Calculated properties

r2SCAN gives Ta3Sn (space group Pm-3n) a net moment of 0.00 μB/atom.